DFT results

CdI2-type silicon disulfide in P-3m1, #164, +0.75% strain applied along the [11-20] axis by optB88-vdW → theoretical electronic band gap 1.27 eV
HgPbS in P3m1 by GGA-PBEsol → elastic tensor component C44 14.60 GPa, Hill-averaged Poisson ratio 0.311, longitudinal sound velocity vl (polycrystalline) 2.155 km s⁻¹, transverse wave speed cT in a polycrystalline solid 1.130 km s⁻¹, Debye temperature from elastic wave velocities 125.8 K
ScTeSe in Cm, #8 by HSE → volume 27.9 Å³ per atom
Mg3BN3 in P4/mmm, +2.4% uniaxial strain along [001] by HSE → theoretical electronic band gap 1.43 eV
BaCdPt2Al in I-4m2, #119 by r²SCAN+D3(BJ)-ATM → volume 22.2 Å³ per atom
Mg2CuGaTe4 in I-42m, #121 by BEEF-vdW → direction-averaged hole mass mh (harmonic mean) 0.350 mₑ
NaLuRuH6 in F-43m, #216, [110], [001] shear strain component = +4.5% by GGA-PBEsol → energy difference ΔE with respect to the unstrained lattice 2.901 meV/atom, σ_shear 2.323 GPa
SnTiS2Se2 in P3m1, #156 by r²SCAN+rVV10 → mass per unit volume 4.684 g/cm^3, avg. NN distance rNN 2.545 Å, unit-cell edge length a 3.625 Å, c 24.21 Å, avg. NN distance at the Ti site (6 neighbors) 2.520 Å
TlCdPCl6 in P312, #149 by GGA-PBEsol → volume 28.3 Å³ per atom
NaGaS2 in P-3m1, #164 by DFT-LDA → direction-averaged hole mass mh (harmonic mean) 0.560 mₑ
Ta4WMoPt2 in Amm2, #38 by LAK (remark: doubtful: it includes the strain energy of another functional's geometry) → ΔEf -0.35 eV atom⁻¹
BaPd2Sn2 in C2/m, #12 by MACE-MPA-0 (machine-learned potential) → volume 26.2 Å³ per atom
Li3YSc2S3Te3 in P31m, #157, (10-10) biaxial strain, ε = -1.6% by PET-OMAD-S (machine-learned potential) → min. optical phonon freq. at Γ (imag. as negative) 57.94 cm⁻¹
BeCdSn2P4 in I-4, #82 by TASK → direction-averaged hole mass mh (harmonic mean) 0.240 mₑ
sodium zinc arsenate in I-4, #82, -1% strain applied along the [100] axis by SevenNet-l3i5 (machine-learned potential) → volume 15.2 Å³ per atom
ScSnIO6 in P312, #149, (0001) in-plane biaxial strain of +2.4%, no out-of-plane cell relaxation by HISS → theoretical minimum vertical band gap 2.941 eV
Ga4AlN2P3 in R3m by AM05 → DOS near EF (about ±0.2 eV) 0.060 states/eV per atom
NaCuC2 in P4/mmm, +0.5% uniaxial strain along [100] by GGA-PBEsol (remark: doubtful) → average ε∞ 4.872, long-wavelength refractive index n∞ averaged over polarisation directions 2.207
AlB3N3As in Pm, #6 by SevenNet-l3i5 (machine-learned potential) → bulk modulus B0 130 GPa
potassium thiotellurite in Cc, #9 by HSE → theoretical minimum vertical band gap 3.303 eV
LiAgPb2I6 in R3, #146 by HSE → theoretical electronic band gap 3.13 eV
CaLaPd2As2 in P-3m1, +3.6% uniaxial strain along [11-20] by DFT-LDA → DOS near EF (about ±0.2 eV) 0.377 states/eV per atom
La2AsSe in P4/mmm by HISS → DOS near EF (about ±0.2 eV) 0.285 states/eV per atom, Fermi velocity averaged over the Fermi surface 8.708 10⁵ m/s, Voigt–Reuss–Hill shear modulus 45.20 GPa, Hill Young's modulus EH 113.1 GPa, elastic tensor component C11 132.0 GPa, elastic tensor component C12 71.07 GPa
LuAu4In in Cmmm, #65 by GGA-PBEsol → electron-phonon resistivity at 300 K 15.3 μΩ·cm
WMo3 in Immm by EAM (force field) (remark: without LO-TO splitting) → highest phonon wavenumber at q = 0 (without LO–TO splitting) 280 cm⁻¹
CuAu3Ag8 in C2/m, #12 by r²SCAN → ΔEf -0.02 eV atom⁻¹
Ga5N4P in Imm2, #44 by DFT-LDA (remark: doubtful: it includes the strain energy of another functional's geometry) → ΔEf -0.60 eV atom⁻¹
PbZn4SSe4 in R3m, #160 by r²SCAN+rVV10 → volume 24.2 Å³ per atom
CdAl2 in Fm-3m, #225 by SOGGA → DOS near EF (about ±0.2 eV) 0.323 states/eV per atom, Fermi velocity averaged over the Fermi surface 10.66 10⁵ m/s, Voigt–Reuss–Hill shear modulus 6.76 GPa, Hill Young's modulus EH 19.59 GPa, elastic tensor component C11 66.93 GPa, elastic tensor component C12 63.29 GPa
MoPtO4 in I4_1md, #109 by HSE → ΔEf -1.12 eV atom⁻¹
Cs4AuIBrCl in P2/m, #10 by mBEEF → E_mix (ref. Cs4AuBr2Cl and Cs4AuI2Cl, both P2/m) -0.580 meV/atom
CaCu2As2 in P-3m1, #164 by MS2 → DOS near EF (about ±0.2 eV) 0.539 states/eV per atom